DFT results

When Nb2Si3C5 (space group R3m, rhombohedral) (under 6 GPa) is calculated with r²SCAN, the DOS near E_F (about ±0.2 eV) is 0.197 states/eV per atom. When CdHgZn2S4 (space group P3m1) is calculated with r²SCAN, the formation enthalpy is -0.7 eV/atom. We ran GGA-PBEsol on ordered Ge0.125Si0.875C (space group Pm, monoclinic) and found that its hole conductivity effective mass (directional harmonic mean) is 0.689 mₑ, its arithmetic mean of the Voigt and Reuss shear moduli is 180.8 GPa, its modulus of elasticity (Hill average) is 424.7 GPa, its VRH Poisson's ratio is 0.175 and its H_V (empirical estimate) is 27.29 GPa. We ran GGA-PBEsol on SrMg2Bi2 (space group P-3m1, trigonal) (keeping the CaMg2Bi2 lattice) and found that its B_0 is 47 GPa. We ran mBJ on NaHZnP2O7 (space group P-1, triclinic) and found that its computed lowest direct bandgap is 7.338 eV. When ScBiAl2O6 (space group P4/mmm, tetragonal) is calculated with GGA-PBEsol, the ρ is 6.702 g/cc, the ⟨d_NN⟩ is 1.980 Å, the unit cell dimension a is 3.683 Å, the c is 7.380 Å and the ⟨d_NN⟩ (Sc site, 12-fold coordination) is 2.566 Å. When ordered Mg0.25Zn0.75O (space group P-4m2, tetragonal) (ε_[110] = +3%, uniaxial) is calculated with rigid-ion Morse (force field), the lowest Γ-point phonon frequency excluding acoustic modes (imaginary reported as negative) is 113.7 cm-1. We ran r²SCAN on InGa2Sb3 (space group I-4m2, tetragonal) (+1.2% isotropic strain within the (100) plane) and found that its average volume per atom is 31 Å3/atom.